Relaxed structures from a DFT study of an adlayer of N(CH3)2 on Al-terminated D023-ZrAl3(110)

They can include metastable forms and reference structures, such as a clean host or a free molecule. Learned potentials proposed many of the starting structures, and made any amorphous part.

A slab (Al66C8H24N4Zr18), relaxed in rev-vdW-DF2 with the first 48 atoms held:
120
Lattice="12.1265 0 0 -0.2084 12.1247 0 0 0 27.5" pbc="T T F"
Al 6.063 0 6
Al 0.993 1.01 6
Al 8.05 2.021 6
Al 2.979 3.031 6
Al 10.036 4.042 6
Al 4.966 5.052 6
Al -0.104 6.062 6
Al 6.952 7.073 6
Al 1.882 8.083 6
Al 8.938 9.094 6
Al 3.869 10.104 6
Al 10.925 11.114 6
Al 3.529 0.505 7.417
Zr 10.662 1.439 7.417
Zr 5.437 2.602 7.417
Al 0.444 3.537 7.417
Al 7.502 4.546 7.417
Zr 2.508 5.481 7.417
Zr 9.41 6.644 7.417
Al 4.416 7.579 7.417
Al 11.474 8.588 7.417
Zr 6.481 9.523 7.417
Zr 1.256 10.685 7.417
Al 8.389 11.62 7.417
Al 6.063 0 8.834
Al 0.993 1.01 8.834
Al 8.05 2.021 8.834
Al 2.979 3.031 8.834
Al 10.036 4.042 8.834
Al 4.966 5.052 8.834
Al -0.104 6.062 8.834
Al 6.952 7.073 8.834
Al 1.882 8.083 8.834
Al 8.938 9.094 8.834
Al 3.869 10.104 8.834
Al 10.925 11.114 8.834
Zr 3.451 0.581 10.25
Al 10.584 1.516 10.25
Al 5.515 2.525 10.25
Zr 0.522 3.46 10.25
Zr 7.423 4.623 10.25
Al 2.43 5.558 10.25
Al 9.488 6.567 10.25
Zr 4.495 7.502 10.25
Zr 11.396 8.665 10.25
Al 6.403 9.599 10.25
Al 1.334 10.608 10.25
Zr 8.467 11.543 10.25
Al 8.05 2.021 11.612
Al 10.049 4.052 11.633
Al 12.012 6.049 11.633
Al 1.882 8.083 11.611
Al 3.879 10.118 11.633
Al 5.841 12.115 11.633
Al 0.994 1.011 11.712
Al 2.978 3.03 11.712
Al 4.984 5.071 11.703
Al 6.944 7.064 11.703
Al 8.947 9.102 11.703
Al 10.907 11.095 11.703
Zr 10.65 1.434 13.047
Zr 5.449 2.607 13.047
Zr 2.512 5.493 13.047
Zr 9.395 6.658 13.005
Zr 6.496 9.508 13.005
Zr 1.252 10.673 13.047
Al 3.478 0.555 13.252
Al 0.495 3.487 13.252
Al 7.485 4.595 13.309
Al 4.465 7.563 13.307
Al 11.426 8.603 13.307
Al 8.406 11.572 13.309
Al 8.049 2.021 14.282
Al 1.882 8.083 14.281
Al 6.019 0.023 14.379
Al 10.08 4.019 14.379
Al -0.082 6.018 14.38
Al 3.846 10.148 14.38
Al 1.019 1.036 14.525
Al 2.954 3.005 14.525
Al 4.929 5.016 14.558
Al 6.968 7.09 14.593
Al 8.922 9.076 14.593
Al 10.962 11.15 14.558
N 11.113 4.967 15.874
N 4.777 11.199 15.874
N 5.92 6.027 15.987
N 9.971 10.138 15.987
H 3.469 0.557 16.074
H 0.505 3.485 16.074
H 9.616 6.434 16.22
H 4.422 7.516 16.242
H 11.469 8.65 16.241
H 6.275 9.732 16.221
H 7.427 4.55 16.251
H 8.463 11.616 16.251
C 11.985 4.111 16.704
C 3.905 12.055 16.704
C 10.287 5.774 16.793
C 5.604 10.392 16.793
C 6.733 5.149 16.857
C 5.028 6.831 16.852
C 10.863 9.335 16.852
C 9.157 11.017 16.857
H 4.722 0.595 17.346
H 11.377 3.446 17.345
H 6.085 4.459 17.427
H 0.504 4.731 17.354
H 9.678 5.117 17.441
H 4.344 6.175 17.421
H 10.929 6.392 17.446
H 4.962 9.773 17.445
H 11.547 9.991 17.42
H 6.212 11.049 17.441
H 3.259 11.435 17.352
H 9.806 11.707 17.428
H 7.314 5.752 17.577
H 5.621 7.422 17.572
H 10.27 8.744 17.572
H 8.576 10.413 17.577

A slab (Al66C8H24N4Zr18), relaxed in rev-vdW-DF2 with the first 48 atoms held:
120
Lattice="12.1265 0 0 -0.2084 12.1247 0 0 0 27.5" pbc="T T F"
Al 6.063 0 6
Al 0.993 1.01 6
Al 8.05 2.021 6
Al 2.979 3.031 6
Al 10.036 4.042 6
Al 4.966 5.052 6
Al -0.104 6.062 6
Al 6.952 7.073 6
Al 1.882 8.083 6
Al 8.938 9.094 6
Al 3.869 10.104 6
Al 10.925 11.114 6
Al 3.529 0.505 7.417
Zr 10.662 1.439 7.417
Zr 5.437 2.602 7.417
Al 0.444 3.537 7.417
Al 7.502 4.546 7.417
Zr 2.508 5.481 7.417
Zr 9.41 6.644 7.417
Al 4.416 7.579 7.417
Al 11.474 8.588 7.417
Zr 6.481 9.523 7.417
Zr 1.256 10.685 7.417
Al 8.389 11.62 7.417
Al 6.063 0 8.834
Al 0.993 1.01 8.834
Al 8.05 2.021 8.834
Al 2.979 3.031 8.834
Al 10.036 4.042 8.834
Al 4.966 5.052 8.834
Al -0.104 6.062 8.834
Al 6.952 7.073 8.834
Al 1.882 8.083 8.834
Al 8.938 9.094 8.834
Al 3.869 10.104 8.834
Al 10.925 11.114 8.834
Zr 3.451 0.581 10.25
Al 10.584 1.516 10.25
Al 5.515 2.525 10.25
Zr 0.522 3.46 10.25
Zr 7.423 4.623 10.25
Al 2.43 5.558 10.25
Al 9.488 6.567 10.25
Zr 4.495 7.502 10.25
Zr 11.396 8.665 10.25
Al 6.403 9.599 10.25
Al 1.334 10.608 10.25
Zr 8.467 11.543 10.25
Al 6.059 0.002 11.58
Al 8.054 2.024 11.579
Al 10.035 4.053 11.608
Al -0.093 6.071 11.642
Al 1.858 8.065 11.617
Al 3.854 10.106 11.597
Al 1.003 1.02 11.726
Al 2.975 3.007 11.706
Al 4.99 5.054 11.707
Al 6.946 7.06 11.709
Al 8.944 9.111 11.713
Al 10.911 11.106 11.726
Zr 2.539 5.445 12.993
Zr 6.45 9.529 13.03
Zr 10.662 1.447 13.073
Zr 5.445 2.592 13.058
Zr 9.42 6.663 13.073
Zr 1.247 10.668 13.072
Al 8.415 11.595 13.221
Al 3.477 0.537 13.275
Al 0.503 3.511 13.333
Al 7.463 4.604 13.27
Al 4.481 7.492 13.302
Al 11.392 8.673 13.314
Al 8.051 2.049 14.218
Al 3.863 10.097 14.248
Al 5.846 12.116 14.225
Al 10.049 4.069 14.266
Al 1.966 8.056 14.315
Al -0.103 6.17 14.404
Al 0.968 0.96 14.596
Al 3.003 3.021 14.586
Al 4.97 5.023 14.598
Al 6.984 7.087 14.569
Al 8.803 9.157 14.565
Al 10.901 11.103 14.668
N 1.072 7.134 15.865
H 8.52 12.104 15.949
N 2.009 1.953 16.006
H 2.254 5.373 16.04
N 6.031 6.045 16.006
N 9.579 10.254 16.055
H 3.553 0.499 16.192
H 7.508 4.523 16.19
H 0.474 3.389 16.328
H 4.575 7.559 16.33
H 0.096 8.965 16.272
C 1.789 6.137 16.679
H 10.257 8.354 16.729
C 8.753 11.315 16.674
C 2.888 1.095 16.833
C 6.915 5.19 16.831
C 0.602 8.157 16.812
C 1.126 2.722 16.91
C 5.273 6.936 16.909
C 9.889 9.299 17.142
H 7.805 10.898 17.059
H 2.577 6.62 17.281
H 1.468 8.6 17.341
H 1.085 5.646 17.376
H 7.609 5.811 17.427
H 2.285 0.404 17.451
H 3.511 1.714 17.504
H 0.487 2.038 17.499
H 6.315 4.571 17.523
H 5.96 7.605 17.459
H 9.304 11.777 17.514
H 1.724 3.325 17.616
H 4.706 6.345 17.649
H -0.07 7.719 17.569
H 8.961 9.077 17.701
H 10.626 9.708 17.855

A slab (Al66C10H30N5Zr18), relaxed in rev-vdW-DF2 with the first 48 atoms held:
129
Lattice="12.1265 0 0 -0.2084 12.1247 0 0 0 27.5" pbc="T T F"
Al 6.063 0 6
Al 0.993 1.01 6
Al 8.05 2.021 6
Al 2.979 3.031 6
Al 10.036 4.042 6
Al 4.966 5.052 6
Al -0.104 6.062 6
Al 6.952 7.073 6
Al 1.882 8.083 6
Al 8.938 9.094 6
Al 3.869 10.104 6
Al 10.925 11.114 6
Al 3.529 0.505 7.417
Zr 10.662 1.439 7.417
Zr 5.437 2.602 7.417
Al 0.444 3.537 7.417
Al 7.502 4.546 7.417
Zr 2.508 5.481 7.417
Zr 9.41 6.644 7.417
Al 4.416 7.579 7.417
Al 11.474 8.588 7.417
Zr 6.481 9.523 7.417
Zr 1.256 10.685 7.417
Al 8.389 11.62 7.417
Al 6.063 0 8.834
Al 0.993 1.01 8.834
Al 8.05 2.021 8.834
Al 2.979 3.031 8.834
Al 10.036 4.042 8.834
Al 4.966 5.052 8.834
Al -0.104 6.062 8.834
Al 6.952 7.073 8.834
Al 1.882 8.083 8.834
Al 8.938 9.094 8.834
Al 3.869 10.104 8.834
Al 10.925 11.114 8.834
Zr 3.451 0.581 10.25
Al 10.584 1.516 10.25
Al 5.515 2.525 10.25
Zr 0.522 3.46 10.25
Zr 7.423 4.623 10.25
Al 2.43 5.558 10.25
Al 9.488 6.567 10.25
Zr 4.495 7.502 10.25
Zr 11.396 8.665 10.25
Al 6.403 9.599 10.25
Al 1.334 10.608 10.25
Zr 8.467 11.543 10.25
Al 8.05 2.021 11.534
Al 12.021 6.067 11.557
Al 1.882 8.084 11.587
Al 3.871 10.099 11.556
Al 1.009 1.027 11.729
Al 2.964 3.015 11.729
Al 10.036 4.043 11.677
Al 4.981 5.066 11.721
Al 6.942 7.059 11.722
Al 8.948 9.108 11.722
Al 10.909 11.101 11.721
Al 5.855 12.123 11.677
Zr 10.648 1.437 13.041
Zr 5.452 2.604 13.041
Zr 2.502 5.481 13.05
Zr 9.42 6.654 13.044
Zr 6.47 9.512 13.043
Zr 1.262 10.686 13.05
Al 3.511 0.546 13.298
Al 0.462 3.497 13.298
Al 7.475 4.608 13.306
Al 4.473 7.51 13.284
Al 11.418 8.657 13.284
Al 8.416 11.558 13.306
Al 8.05 2.021 14.135
Al -0.098 6.092 14.178
Al 1.882 8.084 14.231
Al 3.862 10.075 14.177
Al 0.946 1.006 14.6
Al 3.028 3.037 14.6
Al 10.03 4.048 14.56
Al 4.943 5.022 14.595
Al 6.981 7.088 14.616
Al 8.91 9.077 14.616
Al 10.948 11.144 14.596
Al 5.86 12.119 14.56
N 1.988 2.023 15.987
N 5.923 6.071 16.004
N 9.968 10.094 16.005
H 4.404 7.551 16.209
H 11.486 8.614 16.209
H 3.533 0.573 16.26
H 0.442 3.473 16.26
H 7.475 4.64 16.319
H 8.414 11.523 16.32
N 10.027 4.065 16.416
N 5.864 12.1 16.416
H 6.561 2.014 16.635
H 9.55 2.024 16.633
H 10.483 6.114 16.604
H 5.393 10.054 16.602
C 5.036 6.912 16.842
C 10.855 9.253 16.842
C 2.824 1.163 16.858
C 1.152 2.884 16.857
C 6.746 5.223 16.9
C 9.143 10.939 16.901
C 6.386 1.116 17.249
C 9.718 2.922 17.248
C 10.346 5.218 17.23
C 5.539 10.948 17.229
H 2.189 0.476 17.445
H 1.788 3.572 17.444
H 6.106 4.532 17.477
H 4.378 6.279 17.465
H 5.635 7.556 17.511
H 10.257 8.609 17.511
H 11.514 9.886 17.464
H 9.782 11.63 17.48
H 3.4 1.788 17.562
H 0.577 2.26 17.563
H 7.301 5.856 17.615
H 8.587 10.305 17.614
H 11.275 5.065 17.824
H 4.614 11.108 17.827
H 7.293 0.938 17.868
H 8.809 3.095 17.866
H 5.565 1.351 17.959
H 10.54 2.691 17.96
H 9.541 5.443 17.962
H 6.346 10.716 17.957

A slab (Al66C10H30N5Zr18), relaxed in rev-vdW-DF2 with the first 48 atoms held:
129
Lattice="12.1265 0 0 -0.2084 12.1247 0 0 0 27.5" pbc="T T F"
Al 6.063 0 6
Al 0.993 1.01 6
Al 8.05 2.021 6
Al 2.979 3.031 6
Al 10.036 4.042 6
Al 4.966 5.052 6
Al -0.104 6.062 6
Al 6.952 7.073 6
Al 1.882 8.083 6
Al 8.938 9.094 6
Al 3.869 10.104 6
Al 10.925 11.114 6
Al 3.529 0.505 7.417
Zr 10.662 1.439 7.417
Zr 5.437 2.602 7.417
Al 0.444 3.537 7.417
Al 7.502 4.546 7.417
Zr 2.508 5.481 7.417
Zr 9.41 6.644 7.417
Al 4.416 7.579 7.417
Al 11.474 8.588 7.417
Zr 6.481 9.523 7.417
Zr 1.256 10.685 7.417
Al 8.389 11.62 7.417
Al 6.063 0 8.834
Al 0.993 1.01 8.834
Al 8.05 2.021 8.834
Al 2.979 3.031 8.834
Al 10.036 4.042 8.834
Al 4.966 5.052 8.834
Al -0.104 6.062 8.834
Al 6.952 7.073 8.834
Al 1.882 8.083 8.834
Al 8.938 9.094 8.834
Al 3.869 10.104 8.834
Al 10.925 11.114 8.834
Zr 3.451 0.581 10.25
Al 10.584 1.516 10.25
Al 5.515 2.525 10.25
Zr 0.522 3.46 10.25
Zr 7.423 4.623 10.25
Al 2.43 5.558 10.25
Al 9.488 6.567 10.25
Zr 4.495 7.502 10.25
Zr 11.396 8.665 10.25
Al 6.403 9.599 10.25
Al 1.334 10.608 10.25
Zr 8.467 11.543 10.25
Al 8.045 2.022 11.557
Al 10.034 4.045 11.557
Al 1.883 8.079 11.557
Al 3.872 10.102 11.557
Al 6.063 0 11.677
Al 1.012 1.03 11.726
Al 2.966 3.018 11.73
Al 4.976 5.063 11.717
Al -0.104 6.063 11.677
Al 6.941 7.062 11.717
Al 8.951 9.107 11.729
Al 10.905 11.095 11.726
Zr 10.654 1.447 13.042
Zr 5.443 2.606 13.045
Zr 2.512 5.488 13.045
Zr 9.405 6.638 13.046
Zr 6.474 9.519 13.046
Zr 1.263 10.678 13.043
Al 3.51 0.546 13.3
Al 0.485 3.521 13.299
Al 7.426 4.62 13.298
Al 4.491 7.505 13.297
Al 11.433 8.605 13.3
Al 8.406 11.58 13.299
Al 8.051 2.05 14.178
Al 10.008 4.039 14.177
Al 1.91 8.086 14.178
Al 3.866 10.077 14.178
Al 6.062 0.001 14.563
Al 0.963 0.981 14.575
Al 2.999 3.054 14.623
Al 4.942 5.029 14.613
Al -0.104 6.062 14.562
Al 6.975 7.097 14.614
Al 8.916 9.073 14.622
Al 10.953 11.144 14.575
N 1.955 1.993 15.989
N 5.957 6.063 16.022
N 9.957 10.134 15.988
H 3.506 0.551 16.262
H 0.481 3.516 16.257
H 7.465 4.581 16.269
H 4.451 7.545 16.268
H 11.425 8.608 16.262
H 8.406 11.579 16.256
N 6.062 0.001 16.419
N -0.103 6.065 16.418
H 6.498 2.053 16.62
H 9.978 5.605 16.62
H 1.944 6.523 16.616
H 5.421 10.074 16.618
C 2.777 1.117 16.857
C 1.062 2.799 16.855
C 6.814 5.218 16.886
C 5.098 6.906 16.886
C 10.846 9.327 16.857
C 9.134 11.012 16.854
C 6.362 1.154 17.242
C 10.875 5.751 17.241
C 1.047 6.382 17.238
C 5.553 10.972 17.24
H 2.135 0.406 17.409
H 0.364 2.144 17.408
H 11.545 9.981 17.41
H 9.776 11.723 17.406
H 6.194 4.567 17.53
H 7.449 5.846 17.537
H 4.458 6.275 17.529
H 5.716 7.551 17.536
H 3.327 1.728 17.594
H 1.661 3.364 17.591
H 10.243 8.767 17.593
H 8.581 10.403 17.59
H 7.287 1.006 17.844
H 11.034 4.828 17.843
H 0.889 7.309 17.835
H 4.627 11.118 17.841
H 5.548 1.37 17.966
H 1.271 5.576 17.968
H 10.65 6.562 17.966
H 6.366 10.757 17.967

A slab (Al66C10H30N5Zr18), relaxed in rev-vdW-DF2 with the first 48 atoms held:
129
Lattice="12.1265 0 0 -0.2084 12.1247 0 0 0 27.5" pbc="T T F"
Al 6.063 0 6
Al 0.993 1.01 6
Al 8.05 2.021 6
Al 2.979 3.031 6
Al 10.036 4.042 6
Al 4.966 5.052 6
Al -0.104 6.062 6
Al 6.952 7.073 6
Al 1.882 8.083 6
Al 8.938 9.094 6
Al 3.869 10.104 6
Al 10.925 11.114 6
Al 3.529 0.505 7.417
Zr 10.662 1.439 7.417
Zr 5.437 2.602 7.417
Al 0.444 3.537 7.417
Al 7.502 4.546 7.417
Zr 2.508 5.481 7.417
Zr 9.41 6.644 7.417
Al 4.416 7.579 7.417
Al 11.474 8.588 7.417
Zr 6.481 9.523 7.417
Zr 1.256 10.685 7.417
Al 8.389 11.62 7.417
Al 6.063 0 8.834
Al 0.993 1.01 8.834
Al 8.05 2.021 8.834
Al 2.979 3.031 8.834
Al 10.036 4.042 8.834
Al 4.966 5.052 8.834
Al -0.104 6.062 8.834
Al 6.952 7.073 8.834
Al 1.882 8.083 8.834
Al 8.938 9.094 8.834
Al 3.869 10.104 8.834
Al 10.925 11.114 8.834
Zr 3.451 0.581 10.25
Al 10.584 1.516 10.25
Al 5.515 2.525 10.25
Zr 0.522 3.46 10.25
Zr 7.423 4.623 10.25
Al 2.43 5.558 10.25
Al 9.488 6.567 10.25
Zr 4.495 7.502 10.25
Zr 11.396 8.665 10.25
Al 6.403 9.599 10.25
Al 1.334 10.608 10.25
Zr 8.467 11.543 10.25
Al 8.046 2.022 11.558
Al 10.034 4.046 11.558
Al 1.884 8.079 11.558
Al 3.873 10.102 11.558
Al 6.063 0 11.678
Al 1.012 1.03 11.726
Al 2.967 3.018 11.729
Al 4.977 5.063 11.717
Al -0.104 6.062 11.678
Al 6.941 7.061 11.717
Al 8.951 9.106 11.729
Al 10.906 11.095 11.726
Zr 10.654 1.447 13.042
Zr 5.443 2.607 13.046
Zr 2.512 5.487 13.046
Zr 9.406 6.638 13.046
Zr 6.475 9.518 13.046
Zr 1.264 10.678 13.042
Al 3.511 0.546 13.299
Al 0.486 3.519 13.299
Al 7.428 4.619 13.297
Al 4.49 7.506 13.297
Al 11.432 8.605 13.3
Al 8.408 11.579 13.299
Al 8.051 2.047 14.18
Al 10.009 4.039 14.179
Al 1.909 8.085 14.179
Al 3.866 10.077 14.179
Al 6.063 0 14.563
Al 0.963 0.98 14.576
Al 3 3.051 14.622
Al 4.943 5.029 14.613
Al -0.104 6.062 14.564
Al 6.975 7.096 14.613
Al 8.918 9.073 14.621
Al 10.955 11.144 14.576
N 1.957 1.991 15.989
N 5.959 6.063 16.021
N 9.961 10.133 15.989
H 3.51 0.549 16.262
H 0.491 3.521 16.262
H 7.466 4.581 16.269
H 4.452 7.545 16.268
H 11.427 8.603 16.262
H 8.407 11.574 16.262
N 6.062 -0.001 16.419
N -0.104 6.062 16.42
H 6.47 2.056 16.62
H 9.977 5.597 16.621
H 1.941 6.527 16.621
H 5.446 10.067 16.618
C 2.777 1.111 16.857
C 1.065 2.797 16.857
C 6.817 5.22 16.886
C 5.1 6.906 16.886
C 10.853 9.327 16.857
C 9.141 11.012 16.857
C 6.351 1.154 17.241
C 10.874 5.744 17.243
C 1.043 6.381 17.243
C 5.564 10.968 17.24
H 2.133 0.397 17.403
H 0.362 2.143 17.404
H 11.557 9.982 17.403
H 9.784 11.726 17.403
H 6.199 4.572 17.533
H 7.455 5.849 17.533
H 4.462 6.276 17.532
H 5.719 7.553 17.534
H 3.323 1.719 17.599
H 1.665 3.354 17.598
H 10.254 8.77 17.598
H 8.594 10.403 17.599
H 7.281 1.019 17.838
H 11.035 4.82 17.842
H 0.882 7.305 17.842
H 4.634 11.103 17.836
H 5.538 1.357 17.971
H 1.27 5.572 17.97
H 10.648 6.553 17.969
H 6.377 10.764 17.97

A slab (Al66C10H30N5Zr18), relaxed in rev-vdW-DF2 with the first 48 atoms held:
129
Lattice="12.1265 0 0 -0.2084 12.1247 0 0 0 27.5" pbc="T T F"
Al 6.063 0 6
Al 0.993 1.01 6
Al 8.05 2.021 6
Al 2.979 3.031 6
Al 10.036 4.042 6
Al 4.966 5.052 6
Al -0.104 6.062 6
Al 6.952 7.073 6
Al 1.882 8.083 6
Al 8.938 9.094 6
Al 3.869 10.104 6
Al 10.925 11.114 6
Al 3.529 0.505 7.417
Zr 10.662 1.439 7.417
Zr 5.437 2.602 7.417
Al 0.444 3.537 7.417
Al 7.502 4.546 7.417
Zr 2.508 5.481 7.417
Zr 9.41 6.644 7.417
Al 4.416 7.579 7.417
Al 11.474 8.588 7.417
Zr 6.481 9.523 7.417
Zr 1.256 10.685 7.417
Al 8.389 11.62 7.417
Al 6.063 0 8.834
Al 0.993 1.01 8.834
Al 8.05 2.021 8.834
Al 2.979 3.031 8.834
Al 10.036 4.042 8.834
Al 4.966 5.052 8.834
Al -0.104 6.062 8.834
Al 6.952 7.073 8.834
Al 1.882 8.083 8.834
Al 8.938 9.094 8.834
Al 3.869 10.104 8.834
Al 10.925 11.114 8.834
Zr 3.451 0.581 10.25
Al 10.584 1.516 10.25
Al 5.515 2.525 10.25
Zr 0.522 3.46 10.25
Zr 7.423 4.623 10.25
Al 2.43 5.558 10.25
Al 9.488 6.567 10.25
Zr 4.495 7.502 10.25
Zr 11.396 8.665 10.25
Al 6.403 9.599 10.25
Al 1.334 10.608 10.25
Zr 8.467 11.543 10.25
Al 6.082 0.019 11.627
Al 8.049 2.013 11.633
Al 10.038 4.034 11.616
Al -0.085 6.081 11.626
Al 1.874 8.082 11.633
Al 3.861 10.106 11.616
Al 1.007 1.024 11.697
Al 2.971 3.023 11.697
Al 4.975 5.061 11.693
Al 6.927 7.047 11.702
Al 8.917 9.071 11.664
Al 10.918 11.107 11.723
Zr 5.433 2.624 12.989
Zr 2.53 5.477 12.989
Zr 9.415 6.611 13.038
Zr 6.448 9.528 13.038
Zr 10.689 1.434 13.071
Zr 1.25 10.712 13.071
Al 3.514 0.564 13.294
Al 0.503 3.522 13.294
Al 7.458 4.563 13.304
Al 4.433 7.535 13.305
Al 11.392 8.669 13.295
Al 8.474 11.537 13.298
Al 10.042 4.019 14.287
Al 3.846 10.11 14.288
Al 6.074 0.001 14.358
Al 8.09 1.974 14.366
Al -0.104 6.071 14.357
Al 1.833 8.122 14.368
Al 8.894 9.048 14.408
Al 6.979 7.101 14.538
Al 1.019 1.032 14.553
Al 3.028 3.084 14.56
Al 4.964 5.05 14.578
Al 10.894 11.078 14.811
N 7.097 0.966 15.84
N 0.841 7.107 15.84
N 2.024 2.06 15.987
N 6.004 6.109 15.984
H 11.386 8.499 16.056
H 8.31 11.536 16.051
H 3.567 0.619 16.241
H 5.663 2.497 16.187
H 0.539 3.561 16.238
H 7.513 4.633 16.243
H 2.397 5.699 16.184
H 4.501 7.592 16.242
C 7.925 0.084 16.678
C -0.058 7.915 16.681
N 10.775 10.945 16.668
C 6.322 1.823 16.756
C 1.71 6.344 16.754
C 5.198 6.998 16.85
H 0.353 0.258 16.933
C 2.907 1.249 16.855
C 1.181 2.913 16.853
C 6.906 5.32 16.85
H 9.261 9.471 16.858
H 8.621 0.676 17.301
H 11.47 7.259 17.341
H 0.52 8.618 17.309
H 7.076 11.599 17.343
H 5.709 1.202 17.433
H 7.005 2.427 17.379
H 1.1 5.718 17.428
H 7.59 5.986 17.407
H 2.303 7.035 17.381
H 5.852 7.694 17.407
H 2.322 0.594 17.523
H 3.527 1.91 17.485
H 0.535 2.304 17.508
H 1.818 3.546 17.496
C 9.924 10.104 17.476
C 11.614 11.738 17.532
H 6.323 4.734 17.582
H 4.622 6.403 17.581
H 10.509 9.424 18.13
H 11.229 0.271 18.206
H 9.273 10.698 18.151
H 0.137 11.11 18.182

A slab (Al66C12H36N6Zr18), relaxed in rev-vdW-DF2 with the first 48 atoms held:
138
Lattice="12.1265 0 0 -0.2084 12.1247 0 0 0 27.5" pbc="T T F"
Al 6.063 0 6
Al 0.993 1.01 6
Al 8.05 2.021 6
Al 2.979 3.031 6
Al 10.036 4.042 6
Al 4.966 5.052 6
Al -0.104 6.062 6
Al 6.952 7.073 6
Al 1.882 8.083 6
Al 8.938 9.094 6
Al 3.869 10.104 6
Al 10.925 11.114 6
Al 3.529 0.505 7.417
Zr 10.662 1.439 7.417
Zr 5.437 2.602 7.417
Al 0.444 3.537 7.417
Al 7.502 4.546 7.417
Zr 2.508 5.481 7.417
Zr 9.41 6.644 7.417
Al 4.416 7.579 7.417
Al 11.474 8.588 7.417
Zr 6.481 9.523 7.417
Zr 1.256 10.685 7.417
Al 8.389 11.62 7.417
Al 6.063 0 8.834
Al 0.993 1.01 8.834
Al 8.05 2.021 8.834
Al 2.979 3.031 8.834
Al 10.036 4.042 8.834
Al 4.966 5.052 8.834
Al -0.104 6.062 8.834
Al 6.952 7.073 8.834
Al 1.882 8.083 8.834
Al 8.938 9.094 8.834
Al 3.869 10.104 8.834
Al 10.925 11.114 8.834
Zr 3.451 0.581 10.25
Al 10.584 1.516 10.25
Al 5.515 2.525 10.25
Zr 0.522 3.46 10.25
Zr 7.423 4.623 10.25
Al 2.43 5.558 10.25
Al 9.488 6.567 10.25
Zr 4.495 7.502 10.25
Zr 11.396 8.665 10.25
Al 6.403 9.599 10.25
Al 1.334 10.608 10.25
Zr 8.467 11.543 10.25
Al 8.049 2.021 11.53
Al -0.104 6.062 11.53
Al 3.869 10.104 11.53
Al 6.063 0 11.673
Al 1.007 1.026 11.723
Al 2.966 3.016 11.723
Al 10.036 4.042 11.673
Al 4.979 5.067 11.723
Al 6.939 7.058 11.723
Al 1.882 8.083 11.673
Al 8.952 9.109 11.723
Al 10.911 11.1 11.723
Zr 10.649 1.431 13.037
Zr 5.45 2.611 13.037
Zr 2.495 5.473 13.037
Zr 9.423 6.653 13.037
Zr 6.468 9.514 13.037
Zr 1.269 10.694 13.037
Al 3.503 0.565 13.295
Al 0.469 3.478 13.294
Al 7.476 4.606 13.295
Al 4.442 7.519 13.294
Al 11.448 8.648 13.295
Al 8.415 11.561 13.294
Al 8.05 2.021 14.129
Al -0.104 6.063 14.129
Al 3.868 10.104 14.129
Al 6.063 0 14.553
Al 0.949 0.997 14.605
Al 3.023 3.045 14.606
Al 10.036 4.042 14.553
Al 4.921 5.039 14.606
Al 6.996 7.087 14.606
Al 1.882 8.084 14.553
Al 8.895 9.081 14.606
Al 10.969 11.129 14.606
N 1.985 2.021 15.991
N 5.958 6.064 15.991
N 9.931 10.106 15.991
H 3.533 0.574 16.265
H 0.435 3.466 16.265
H 7.504 4.615 16.266
H 4.412 7.513 16.264
H 11.481 8.661 16.267
H 8.383 11.553 16.263
N 6.062 0.002 16.407
N 10.036 4.043 16.408
N 1.881 8.086 16.408
H 6.577 2.036 16.61
H 9.536 2.005 16.613
H 1.379 6.049 16.614
H 10.536 6.081 16.61
H 2.382 10.123 16.61
H 5.34 10.093 16.613
C 2.824 1.165 16.863
C 1.145 2.877 16.863
C 6.796 5.206 16.863
C 5.12 6.922 16.862
C 10.77 9.25 16.863
C 9.091 10.962 16.862
C 6.394 1.144 17.23
C 9.71 2.9 17.232
C 10.36 5.187 17.231
C 1.555 6.943 17.233
C 2.207 9.23 17.23
C 5.522 10.986 17.232
H 2.191 0.481 17.456
H 1.779 3.562 17.455
H 6.161 4.522 17.456
H 5.755 7.606 17.455
H 10.137 8.565 17.456
H 9.724 11.646 17.456
H 3.403 1.792 17.563
H 0.569 2.249 17.564
H 7.374 5.832 17.565
H 4.541 6.296 17.564
H 11.346 9.879 17.565
H 8.512 10.335 17.562
H 7.3 0.959 17.849
H 8.801 3.079 17.847
H 11.268 5.008 17.848
H 0.647 7.124 17.849
H 3.115 9.052 17.846
H 4.615 11.172 17.849
H 5.578 1.395 17.941
H 10.527 2.658 17.947
H 9.543 5.431 17.943
H 2.372 6.7 17.946
H 1.39 9.474 17.944
H 6.337 10.737 17.945
